Computed values

[HSE06] oxygen interstitial in low-density a-InGaZnO4 with a density of 4.75 g cm⁻³, at a site where it rests at charge 0 as a peroxide ion, with O bonded to Ga at 1.90 Å, In at 2.28 Å, and O bonded to Zn at 2.15 Å, In at 2.25 Å, In at 2.26 Å (remark: a learned potential made the glass; not checked against measurements, and a related check on crystals missed; a single hole may be bound too weakly; one site in one model; includes a lasting rearrangement of the glass): effective electron–electron correlation energy U = -0.80 eV
[r2SCAN] V_O near the SiO2/GaN interface on the polar faces of GaN, GaN(0001)/a-SiO2, Ga face, interface 1, 0.7 Å into a-SiO2, site coordinated by 2 Ga + 1 Si (remark: one site in one model; the same calculation in HSE06 missed its lab check): U_eff (q = +1) = -0.39 eV, U_eff (q = 0) = 1.68 eV
[DD-PBE0] interstitial O2 in amorphous InGaZnO_x (In:Ga:Zn = 1:3:6), mean over sites beside voids (remark: a learned potential made the glass; not checked against measurements, and a related check on crystals missed): effective electron–electron correlation energy U = 0.05 eV
[r2SCAN] interstitial H near the interface of SiO2 on Si(001) (model 3), 8.3 Å into the Si from interface 1, bonded to 2 Si at charge +1, bonded to 1 Si at charge -1 (remark: one site in one model; the same calculation in HSE06 missed its lab check): U_eff (q = 0) = -0.05 eV
[HSE06 (relaxed in HSE06)] interstitial O in amorphous In-Ga-Zn oxide (In:Ga:Zn = 3:1:1), at a site where it rests at charge 0 as a peroxide ion, with O bonded to In at 2.19 Å, In at 2.25 Å, and O bonded to Zn at 2.05 Å, In at 2.23 Å (remark: a learned potential made the glass; not checked against measurements, and a related check on crystals missed; one site in one model; includes a lasting rearrangement of the glass): effective electron–electron correlation energy U = -0.80 eV
[HSE06] interstitial O in amorphous In-Ga-Zn oxide (In:Ga:Zn = 1:1:2), at a site where it rests at charge 0 as a peroxide ion, with O bonded to Ga at 2.14 Å, Zn at 2.16 Å, In at 2.22 Å, and O bonded to Ga at 1.91 Å, Zn at 2.10 Å, Zn at 2.11 Å (remark: a learned potential made the glass; not checked against measurements, and a related check on crystals missed; a single hole may be bound too weakly; one site in one model): effective electron–electron correlation energy U = -0.78 eV
[HSE06] interstitial O2 in amorphous InGaZnO_x (In:Ga:Zn = 10:1:1), at a site beside a void where it rests at charge 0 as a triplet O2 molecule, with O bonded to In at 2.61 Å, and O bonded to Zn at 2.40 Å (remark: a learned potential made the glass; not checked against measurements, and a related check on crystals missed; one site in one model): effective electron–electron correlation energy U = 0.14 eV
[DD-PBE0] O-O dimer formed by self-trapped holes (peroxide, defect charge +2) in an amorphous oxide with cation ratio In:Ga:Zn = 4:2:3, within a few Å of a VBM O site, initial bond lengths: O–Zn 1.91 Å, O–In 2.11 and 2.12 Å (remark: a learned potential made the glass; not checked against measurements, and a related check on crystals missed; a single hole may be bound too weakly; one site in one model): effective electron–electron correlation energy U = -0.12 eV
[TASK] near-interface Ga dangling bond backed by three As, Al2O3 on In0.5Ga0.5As(110), 1.1 Å beneath interface 1 in In0.5Ga0.5As, upper (110) In0.5Ga0.5As–Al2O3 interface (remark: one site in one model; a charge may be bound only by the small cell; the same calculation in HSE06 failed its lab check on Si and SiC): U_eff (q = 0) = -0.07 eV
[HSE06] N on O's site in amorphous In-Ga-Zn oxide (In:Ga:Zn = 1:2:1), at an O site originally bonded to Ga at 1.82 Å, Ga at 1.87 Å, In at 2.08 Å (remark: a learned potential made the glass; not checked against measurements, and a related check on crystals missed; a single hole may be bound too weakly; one site in one model): effective electron–electron correlation energy U = 0.97 eV
[HSE06] interstitial O near the interface of amorphous HfO2 on amorphous In3GaZn2O8, 5.9 Å into the amorphous HfO2 from interface 1, bonded to 2 Hf + 1 O at charge +2, bonded to 3 Hf at charge -2 (remark: one site in one model; includes a wider rearrangement of the stack; the defect moves or rebonds away from this site; not converged with the cell's size; this method missed its lab check): U_eff (q = +1) = -3.49 eV, U_eff (q = -1) = -0.60 eV
[HSE06] C_i near the SiO2/4H-SiC(11-20) interface, host: amorphous SiO2, depth from interface 1: 0.9 Å, coordination at charge +2: 1 C + 2 Si, at charge -2: 1 C + 2 Si (remark: one site in one model; includes a wider rearrangement of the stack; its depth differs with its charge; this method missed its lab check): U_eff (q = +1) = 0.74 eV
[HSE06 (relaxed in HSE06)] O interstitial in amorphous In-Ga-Zn-O (In:Ga:Zn = 4:1:1), site whose relaxed q = 0 state is a peroxy group, bonds in Å: first O to Zn 2.04, In 2.20 and In 2.46, second O to In 2.10 and 2.35 (remark: a learned potential made the glass; not checked against measurements, and a related check on crystals missed; one site in one model): effective electron–electron correlation energy U = -0.93 eV
[HISS] amorphous indium gallium oxide (In:Ga = 3:1 in atomic ratio) with interstitial oxygen, site hosting a peroxide anion at net defect charge 0, cation–O distances 1.95 Å (Ga) and 2.22 Å (In) for one atom, 1.93 Å (Ga) and 2.33 Å (In) for the other (remark: a learned potential made the glass; not checked against measurements, and a related check on crystals missed; a single hole may be bound too weakly; one site in one model): effective electron–electron correlation energy U = -1.05 eV
[HISS] N on O's site in amorphous In2O3, mean over sites (remark: a learned potential made the glass; not checked against measurements, and a related check on crystals missed; a single hole may be bound too weakly): effective electron–electron correlation energy U = 0.14 eV
[TASK] Si dangling bond backed by two Si and one Ge near the SiO2/Si0.75Ge0.25(110) interface, with the Si0.75Ge0.25 strained to Si, 0.9 angstroms inside the Si0.75Ge0.25 from interface 2 (remark: one site in one model; the same calculation in HSE06 failed its lab check on Si and SiC): U_eff (q = 0) = 1.03 eV
[HSE06] one N atom replacing one O atom in amorphous In-Zn oxide (In:Zn atomic ratio 5:1), at an O site with original In–O bond lengths of 2.08, 2.13, 2.17 and 2.27 Å (remark: a learned potential made the glass; not checked against measurements, and a related check on crystals missed; a single hole may be bound too weakly; one site in one model): effective electron–electron correlation energy U = -0.38 eV
[r2SCAN] O-O dimer formed by self-trapped holes (peroxide, defect charge +2) in an amorphous oxide with cation ratio In:Ga:Zn = 3:2:1, on atoms within a few Å of an O site at the top of the valence band, originally bonded to Zn at 1.90 Å, Ga at 1.90 Å, Zn at 1.97 Å, In at 2.18 Å (remark: a learned potential made the glass; not checked against measurements, and a related check on crystals missed; a single hole may be bound too weakly; one site in one model; includes a lasting rearrangement of the glass; the holes would rather be in the valence band): effective electron–electron correlation energy U = 0.18 eV
[r2SCAN] O vacancy near the amorphous SiO2/amorphous InGaZnO4 interface (model 2), 4.2 Å from interface 1 in a-InGaZnO4, coordinated by 3 Ga (remark: one site in one model; includes a wider rearrangement of the stack; not converged with the cell's size; a lower structure may be missing; the same calculation in HSE06 missed its lab check): U_eff (q = +1) = -1.15 eV
[DD-PBE0] self-trapped holes (a peroxide at charge +2) in amorphous In-Ga oxide (In:Ga = 1:5), on atoms within a few Å of an O site at the top of the valence band, originally bonded to Ga at 1.81 Å, Ga at 1.98 Å, In at 2.07 Å (remark: a learned potential made the glass; not checked against measurements, and a related check on crystals missed; a single hole may be bound too weakly; one site in one model): effective electron–electron correlation energy U = -0.35 eV
[HSE06] SiO2 on Si0.5Ge0.5(001) strained to the silicon lattice, Si dangling bond (backed by two Si and one Ge, a centre of the Pb family) near the interface, 0.9 angstroms inside the Si0.5Ge0.5 from interface 1 (remark: one site in one model; this method failed its lab check on Si and SiC): U_eff (q = 0) = 0.68 eV
[DD-PBE0] amorphous gallium zinc oxide (Ga:Zn = 1:2 in atomic ratio) with interstitial oxygen, at a site where it rests at charge 0 as a peroxide ion, with O bonded to Zn at 1.97 Å, Ga at 2.21 Å, Zn at 2.24 Å, and O bonded to Zn at 1.93 Å, Zn at 2.00 Å (remark: a learned potential made the glass; not checked against measurements, and a related check on crystals missed; a single hole may be bound too weakly; one site in one model; includes a lasting rearrangement of the glass): effective electron–electron correlation energy U = -0.80 eV
[r2SCAN] O-site N dopant in amorphous InGaZnO (In/Ga/Zn = 2/3/1), O site, original bond lengths Ga–O 1.91 Å, Zn–O 1.95 and 1.98 Å, In–O 2.20 Å (remark: a learned potential made the glass; not checked against measurements, and a related check on crystals missed; a single hole may be bound too weakly; one site in one model; includes a lasting rearrangement of the glass): effective electron–electron correlation energy U = -0.03 eV
[r2SCAN] O interstitial in amorphous In-Ga-Zn-O (In:Ga:Zn = 5:1:3), at a site where it rests at charge 0 as a peroxide ion, with O bonded to Ga at 2.03 Å, Zn at 2.14 Å, In at 2.37 Å, and O bonded to Zn at 2.13 Å, Zn at 2.21 Å, In at 2.31 Å (remark: a learned potential made the glass; not checked against measurements, and a related check on crystals missed; a single hole may be bound too weakly; one site in one model): effective electron–electron correlation energy U = -0.22 eV
[r2SCAN] near-interface Si vacancy in a pseudomorphic Si0.75Ge0.25/Si(001) heterostructure, 4.8 Å into the Si from interface 1, at a site bonded to 4 Si (remark: one site in one model; the same calculation in HSE06 missed its lab check): U_eff (q = +1) = 0.09 eV, U_eff (q = 0) = 0.45 eV, U_eff (q = -1) = 0.13 eV
[TASK] Ga vacancy near the interface of Al2O3 on GaN(0001), depth 4.2 Å in GaN, interface 2 = N-polar (000-1) GaN meeting Al2O3, 4 N nearest neighbours (remark: one site in one model; a broken-symmetry spin state; the same calculation in HSE06 missed its lab check): U_eff (q = 0) = 0.88 eV
[TASK] three-coordinated Si defect (2 × Si, 1 × O neighbors) near the interface of Si(001) with a SiO2/HfO2 stack, SiO2 next to the Si, in the silicon, 0.6 Å away from interface 1 with SiO2, top (001) face (remark: one site in one model; the same calculation in HSE06 failed its lab check): U_eff (q = 0) = 1.10 eV
[DD-PBE0] N on O's site in amorphous Ga-Zn oxide (Ga:Zn = 1:5), at an O site originally bonded to Zn at 1.82 Å, Zn at 2.05 Å, Zn at 2.12 Å, Zn at 2.18 Å (remark: a learned potential made the glass; not checked against measurements, and a related check on crystals missed; a single hole may be bound too weakly; one site in one model): effective electron–electron correlation energy U = 0.68 eV
[DD-PBE0] one N atom replacing one O atom in amorphous In-Zn oxide (In:Zn atomic ratio 1:3), O site originally coordinated by three In (2.08, 2.11, 2.35 Å) and one Zn (2.15 Å) (remark: a learned potential made the glass; not checked against measurements, and a related check on crystals missed; a single hole may be bound too weakly; one site in one model): effective electron–electron correlation energy U = -0.76 eV
[HSE06] missing O atom near the interface of amorphous HfO2 with amorphous Al2O3, site with 1 Al and 2 Hf neighbors in amorphous HfO2, 1.7 Å away from interface 2 (remark: one site in one model; includes a wider rearrangement of the stack; the carrier is trapped on other atoms nearby; not converged with the cell's size; a lower structure may be missing; this method missed its lab check): U_eff (q = +1) = 0.66 eV
[HSE06 (relaxed in HSE06)] self-localized holes in the peroxide configuration (q = +2) in an amorphous In-Ga-O network with 1 In to every 1 Ga, mean value for sites at the upper edge of the valence band (remark: a learned potential made the glass; not checked against measurements, and a related check on crystals missed): effective electron–electron correlation energy U = -0.52 eV
[HISS] vacant N site near the interface of SiO2 on Si3N4, 0.7 Å from interface 1 in a-Si3N4, coordinated by 3 Si (remark: one site in one model; the defect moves or rebonds away from this site; the same calculation in HSE06 missed its lab check): U_eff (q = 0) = -0.78 eV